PBEsol predicts that Ba7Cu16AlO16 (I-42m) has an energy of formation of -1.31 eV/atom.

r²SCAN+rVV10 predicts that triclinic mercury cadmium vanadium telluride (Hg₈Cd₃VTe₁₂) (P1, #1) has an energy of formation of -0.24 eV/atom.

r²SCAN+rVV10 gives CuBS2 (I-42d) an energy of formation of -0.47 eV/atom.

In the lab, CsF (rock salt, Fm-3m) shows a formation enthalpy of -127 kcal/mol, or -2.75 eV/atom. r²SCAN gives B2 caesium fluoride an energy of formation of -2.79 eV/atom.

HSE06+D3 gives triclinic Pd₇MgSe₁₆O₄₀ (P1̄, #2) an energy of formation of -0.73 eV/atom.

r²SCAN gives MgZrO3 (R3c) an energy of formation of -3.39 eV/atom.

r²SCAN gives monoclinic gadolinium bismuth oxide (Gd₃Bi₂O₈) (Cm, #8) an energy of formation of -2.60 eV/atom.

r²SCAN+rVV10 gives tetragonal intermetallic Au₂TlBi₂ (P4/nmm, #129) an energy of formation of 0.06 eV/atom.